First-principles data

VWGe4 in P4/mmm, (110)-oriented surface, 9.3-Å-thick slab by DFT-PBEsol -> N(E) within ~0.2 eV of EF 0.761 states/eV per atom, spin polarization near EF -6.02 %, maximum atom-resolved spin moment 1.162 μB